First-principles data

adsorbate-free Al(111), adsorbed product of the step ZnEt* → Zn* + Et* (earlier: ZnEt2 dissociates at its bond to Et), θ = 0.91 nm⁻² / r2SCAN on r2SCAN+rVV10 geometries (remark: the product may have lower forms) / electron work function (EWF) with adsorbate 4.04 eV
α-cristobalite SiO2(101) with 4.9 single silanols per nm², reaction Co(CO)3(NO) → Co(CO)2(NO)* + CO (neutral ligand's displacement), 1.63 nm² cell / HSE06-D3(BJ)//r2SCAN+rVV10 (remark: not checked against measurements; its electronic state is in doubt) / forward reaction barrier from the adsorbed state 1.19 eV / ETS relative to separated reactants 0.68 eV / barrier for the back reaction of the adsorbed products 0.28 eV / overall energy barrier including desorption (largest rise from any state to a later one) 1.19 eV
aqueous-phase Ti–N bond scission by Cl⁻ in the model cluster Ti(OH)3-NHTi(OH)3 for the oxidised surface of titanium nitride, 3 additional explicit water molecules, 1 M etchant, pathway in which the metal first binds the incoming group / ωB97M-V/SMD//B3LYP-D4 (remark: this method missed its lab check; includes the metal's uptake of water; the metal may hold too few waters; forms with a further bridge, which can be much lower, were left out) / Gibbs free energy of the reactant complex relative to the separated reactants at 25 °C -25.0 kJ/mol / Gibbs free energy change at 25 °C from the separated reactants to transition state 1 (Ti-Cl bond-forming step) -1.1 kJ/mol / Gibbs free energy change from the separated reactants to the bond-intact intermediate bearing a new non-water ligand on the metal center at 25 °C -19.4 kJ/mol / relative free energy of TS2 at 25 °C (Ti-N cleavage, separated reactants taken as zero) 7.9 kJ/mol / G_rel of the product complex (25 °C, reference: infinitely separated reactants) -75.8 kJ/mol
V_Si near the interface of HfO2/SiO2 on Si(001), at a depth of 7.2 Å in the Si from interface 1, between its upper (001) surface and SiO2, site bound to 4 Si / HSE (remark: one site in one model; shallow levels aren't counted; a nearby site is lower; a lower state of another sort isn't counted; the defect moves or rebonds away from this site) / stable charge state at the Si VBM 1 e / q at EF = E_CBM of Si -2 e